Computed values

According to r2SCAN, AmK₂F₆ in Immm has a mean Bader charge (K) of 0.90 e, a mean Bader charge (Am) of 2.68 e and a mean Bader charge (F) of -0.75 e.

At the r2SCAN level, Ga₂IrRh₄Cr in P4/mmm shows a mean Bader charge (Cr) of 0.98 e, a mean Bader charge (Rh) of -0.43 e, a mean Bader charge (Ir) of -0.41 e and a mean Bader charge (Ga) of 0.58 e.

According to r2SCAN, Cu₄ScLa in P6/mmm has a shear modulus of 21.6 GPa, a Young's modulus of 59.9 GPa, a Poisson ratio of 0.38, a density of 6.74 g/cm³, a hydrostatic bulk modulus of 83.7 GPa and a universal anisotropy index of 0.96.

According to r²SCAN+rVV10, C₁₄H₁₂ClIN₂O₃ in P1̄ has an electrons per atom (filled shells, C 2p) of 2.7, a band centre from the valence band top (filled shells, C 2p) of -5.09 eV, an electrons per atom (filled shells, H 1s) of 0.6, a band centre from the valence band top (filled shells, H 1s) of -5.94 eV, an electrons per atom (filled shells, O 2p) of 4.7 and a band centre from the valence band top (filled shells, O 2p) of -3.68 eV.

According to r2SCAN, the 193Ir Mössbauer effect in PdIrSb₄ in P2₁/c has an isomer shift against Ir metal (Ir) of -0.28 mm/s.

According to r2SCAN, In₃Co₂Ba in Cmcm has a quadrupole coupling size (Co) of 13.8 MHz and a highest NQR line (Co) of 2.84 MHz.

According to r2SCAN, Ba2NiPt4Sn3 in P-4m2 has a mean Bader basin volume (Ba) of 25.0 Å³, a mean Bader basin volume (Ni) of 15.7 Å³, a mean Bader basin volume (Pt) of 26.3 Å³ and a mean Bader basin volume (Sn) of 20.5 Å³.

According to r2SCAN, Al₆AuY₂Ge₄ in R3̄m has an interband ε2 (3 eV) of 17 and an interband ε2 (5 eV) of 11.